DFT results

Task: estimate the DFT-r2SCAN result for Zr5B4 in P-6m2.
Answer: ρ_calc 6.28 g cm⁻³, E_compound − E_competing phases 24 meV/atom, E_coh per atom 6.60 eV atom⁻¹ and DOS at the Fermi level 0.52 per eV per atom

Q: What does DFT-r2SCAN give for Ba2SmMgN3 in Cm?
A: The ρ_calc is 5.77 g cm⁻³ and the E_compound − E_competing phases is 94 meV/atom.

Task: estimate the the learned potential PET-MAD, at its own relaxed structure and not DFT's result for CaAu3BiF2 in P21/m.
Answer: volume after relaxation with a machine learning potential 18.75 A^3/atom, formation energy from a machine learning potential at its own optimized geometries -1.769 eV atom⁻¹ and ML-potential decomposition energy (negative if stable, all structures relaxed with the same potential) 57 meV/atom

Q: What does DFT-r2SCAN give for Ca3Sc in Pbcm?
A: The mean atomic volume is 38 A^3/atom.

Q: What does DFT-PBEsol give for CoPd7As2 in I4/mmm?
A: The mean atomic volume is 15 A^3/atom.

Q: What does DFT-r2SCAN give for BaCu3PSe5 in P21/m?
A: The formation energy from the elements is -0.6 eV atom⁻¹.

Task: estimate the DFT-r2SCAN result for Hf5Fe2Cu in P4/mmm.
Answer: ρ_calc 12.73 g cm⁻³, E_compound − E_competing phases 71 meV/atom, E_coh per atom 5.71 eV atom⁻¹ and DOS at the Fermi level 0.63 per eV per atom

Q: What does DFT-r2SCAN give for Cr2GaGe in Cmcm?
A: The maximum atomic magnetic moment μ_max is 3.25 Bohr magnetons, the magnetic polarization J is 0.00 T, the magnitude of the spin polarization at the Fermi level is 0.00 % and the min(E_non-FM) − EFM is -210 meV per magnetic atom.

Task: estimate the r²SCAN+rVV10 result for TiP3N6 in C2/c.
Answer: formation energy from the elements -0.7 eV atom⁻¹

Task: estimate the r²SCAN+DMFT at 600 K with a fixed double counting, paramagnetic result for V5Rh3 in P-4m2 (double counting: fixed, bands: r2scan, kelvin: 600).
Answer: band gap of the paramagnetic state from DMFT 0.0 eV, DMFT mass renormalization 1.26, DMFT-calculated electronic heat capacity coefficient per f.u. 32.9 mJ/(mol K²), largest long-lived local moment of the paramagnet along a single axis from dynamical mean-field theory 0.24 Bohr magnetons and maximum instantaneous local moment along a single axis (DMFT) 1.85 Bohr magnetons

Task: estimate the DFT-r2SCAN result for SrCaMoO5 in P21/c.
Answer: mean atomic volume 13 A^3/atom

Q: What does r²SCAN+U give for NiHf2O5 in P21/c?
A: The maximum atomic magnetic moment μ_max is 1.63 Bohr magnetons, the magnetic polarization J is 0.00 T and the min(E_non-FM) − EFM is -64 meV per magnetic atom.

Q: What does r²SCAN+rVV10 give for YCrNbO7 in P21/c?
A: The mean atomic volume is 13 A^3/atom.

Task: estimate the DFT-r2SCAN result for Ti3SnN in Pm-3m.
Answer: total magnetic moment per atom 0.6 Bohr magnetons per atom

Task: estimate the DFT-r2SCAN result for TaMn4Al4Si6 in I4/mmm.
Answer: ρ_calc 6.01 g cm⁻³, E_compound − E_competing phases 65 meV/atom, E_coh per atom 4.50 eV atom⁻¹ and DOS at the Fermi level 0.08 per eV per atom

Q: What does r²SCAN+U give for TlNiInI6 in P-1?
A: The formation energy from the elements is -0.5 eV atom⁻¹.